At the PET-MAD-S 1.6 (machine-learned potential) level, Ba3In2Ge2 (Immm) shows an atomic volume of 34.3 A^3/atom.